Computed values

Crystal & Case & Theory & Remark & Specific resistance added to the clean boundary's [fΩ m²] & Specific resistance [fΩ m²] & Mean electron reflection probability [%] & Landauer conductance per area [×10¹⁵ S/m²] \\
\hline
Ag impurity in a Σ5(001) twist boundary of FCC Rh & substituted for Rh, areal solute concentration 1.38 atoms/nm² & LAK + Landauer transport & the same calculation in r2SCAN missed its lab check on pure metals' clean boundaries; may not be converged & 0.043 & 0.418 & 50.1 & 1.199 \\
Sc at the Σ9 (114)[1-10] symmetric tilt grain boundary in bcc Mo & substituted for Mo, areal solute concentration 2.37 atoms/nm² & r2SCAN + Landauer transport & this method missed its lab check on pure metals' clean boundaries; may not be converged & 0.005 & 0.895 & 52.4 & 0.5851 \\
Ag impurity in a Σ5(001) twist boundary of FCC Ir & substituted for Ir, areal solute concentration 2.71 atoms/nm² & PBEsol with spin–orbit coupling + Landauer transport & the same calculation in r2SCAN missed its lab check on pure metals' clean boundaries; may not be converged & 0.144 & 0.755 & 59.2 & 0.7841 \\
Ti at the Σ3 (112)[1-10] symmetric tilt grain boundary (coherent twin) in bcc W & substituting for W, 1.36 solute atoms per nm² & PBEsol with spin–orbit coupling + Landauer transport & the same calculation in r2SCAN missed its lab check on pure metals' clean boundaries; the solute hardly binds there; the solute's site lies off the boundary plane; the functionals differ widely on the added resistance; may not be converged & 0.070 & 1.26 & 49.7 & 0.3933 \\
Sn at a (20-21)[1-210] STGB in hcp Ru & substituted for Ru, areal solute concentration 1.39 atoms/nm² & PBEsol + Landauer transport & the same calculation in r2SCAN missed its lab check on pure metals' clean boundaries; may not be converged & 0.103 & 0.575 & 46.2 & 0.8036 \\
Σ27 (115)[1-10] symmetric tilt GB in fcc Cu containing Mg & substituted for Cu, areal solute concentration 3.01 atoms/nm² & LAK + Landauer transport & the same calculation in r2SCAN missed its lab check on pure metals' clean boundaries; may depend on the cell's size; may not be converged & 0.028 & 0.152 & 14.6 & 0.9622 \\